| formula | symmetry | case | functional | remark | oxygen-17 quadrupole coupling constant (QCC) [MHz] | site spin magnetisation (Voronoi-cell integration) [electrons] |
|---|---|---|---|---|---|---|
| monoclinic zirconium(IV) oxide | P21/c | germanium-fluorine pair (Ge(Zr)–F(O)), charge 0, spin 1/2, on the O site with 3 Zr at a mean 2.09 Å, about C1 symmetry, nucleus: O with 1 Ge at 1.89 Å and 3 Zr at 2.18 to 2.32 Å, 1.89 Å from the atom with the most spin | r²SCAN on HSE06 geometries | this charge is never the stable one | -3.67 | 0.044 |